crystal; case; functional; remark; off-normal tilt of the molecular chains [degrees]
clean silver (111) surface; ordered monolayer of the phosphonic acid C12H24F3O3P (R-PO(OH)2 → RPO3H* + ½ H2, R = 12,12,12-trifluorododecyl), molecules packed at 3.47 per nm², 1 to a cell; rev-vdW-DF2; "this kind of calculation missed its lab check; such tilts were far too large"; 51
clean copper (111) surface; ordered monolayer of the carboxylic acid C8H8O2 (R-COOH → RCOO* + ½ H2, R = benzyl), molecules packed at 3.64 per nm², 1 to a cell; rev-vdW-DF2; "this kind of calculation missed its lab check; such tilts were far too large"; 57
pristine AlN(10-10); ordered monolayer of the sulfonic acid C10H5F17O3S (R-SO3H → RSO3* + H*, R = 1H,1H,2H,2H-perfluorodecyl, H* on a surface anion), molecules packed at 2.16 per nm², 1 to a cell; rev-vdW-DF2; "this kind of calculation missed its lab check; such tilts were far too large"; 54
bare tetragonal SrTiO3(001), SrO-ended; ordered monolayer of the thiol C6H6S (R-SH → RS* + H*, R = phenyl, H* on a surface anion), molecules packed at 3.3 per nm², 1 to a cell; rev-vdW-DF2; "this kind of calculation missed its lab check; such tilts were far too large"; 45
clean iridium (111) surface; ordered monolayer of the phosphonic acid C12H27O3P (R-PO(OH)2 → RPO3* + H2, R = dodecyl), molecules packed at 3.93 per nm², 1 to a cell; rev-vdW-DF2; "this kind of calculation missed its lab check; such tilts were far too large"; 47
pristine RuO2(110); ordered monolayer of the thiol C4H10S (R-SH → RS* + H*, R = butyl, H* on a surface anion), molecules packed at 2.55 per nm², 1 to a cell; rev-vdW-DF2; "this kind of calculation missed its lab check; r2SCAN+rVV10's magnetism here may be an artefact; such tilts were far too large; without spin, though the layer may be magnetic"; 69
clean nickel (111) surface; ordered monolayer of the carboxylic acid C7H5F9O2 (R-COOH → RCOO* + ½ H2, R = 1H,1H,2H,2H-perfluorohexyl), molecules packed at 2.4 per nm², 1 to a cell; rev-vdW-DF2; "this kind of calculation missed its lab check; such tilts were far too large"; 65
clean aluminum (111) surface; ordered monolayer of the thiol C8H18S (R-SH → RS* + ½ H2, R = octyl), molecules packed at 3.63 per nm², 1 to a cell; rev-vdW-DF2; "this kind of calculation missed its lab check; such tilts were far too large"; 49
clean rhodium (111) surface; ordered monolayer of C6H6O (R-OH → RO* + ½ H2, R = phenyl), molecules packed at 3.22 per nm², 1 to a cell; rev-vdW-DF2; "this kind of calculation missed its lab check; such tilts were far too large"; 68
clean titanium (0001) surface; ordered monolayer of the carboxylic acid C11H5F17O2 (R-COOH → RCOO* + ½ H2, R = 1H,1H,2H,2H-perfluorodecyl), molecules packed at 2.69 per nm², 1 to a cell; rev-vdW-DF2; "this kind of calculation missed its lab check; r2SCAN+rVV10's magnetism here may be an artefact; such tilts were far too large; a carboxylate has bent over, and binds through its carbon too; without spin, though the layer may be magnetic"; 50
clean cobalt (0001) surface; ordered monolayer of the phosphonic acid C18H39O3P (R-PO(OH)2 → RPO3H* + ½ H2, R = octadecyl), molecules packed at 3.17 per nm², 1 to a cell; rev-vdW-DF2; "this kind of calculation missed its lab check; such tilts were far too large"; 57
pristine GaN(10-10); ordered monolayer of the phosphonic acid C11H25O4P (R-PO(OH)2 → RPO3H* + H*, R = 11-hydroxyundecyl, H* on a surface anion), molecules packed at 3.04 per nm², 1 to a cell; rev-vdW-DF2; "this kind of calculation missed its lab check; such tilts were far too large; protons moved, so the layer isn't quite the equation's product"; 59
bare rutile TiO2(110); ordered monolayer of the thiol C11H24OS (R-SH → RS* + H*, R = 11-hydroxyundecyl, H* on a surface anion), 2.61 molecules per nm², 1 per cell; rev-vdW-DF2; "this kind of calculation missed its lab check; sensitive to the slab's thickness; such tilts were far too large"; 64